At the HSE06 level, Ga on Ta's site in ferroelectric LiTaO3 (space group R3c) shows a gallium displacement from the lattice site in the +3 charge state of 0.95 Å, a closest gallium–oxygen distance, charge state +2 of 1.80 Å and a gallium displacement from the lattice site in the +2 charge state of 0.67 Å.
According to HSE06, a Ga-on-Nb substitution (GaNb) in zeta-niobium(V) oxide has a gallium displacement from the lattice site in the 0 charge state of 0.18 Å.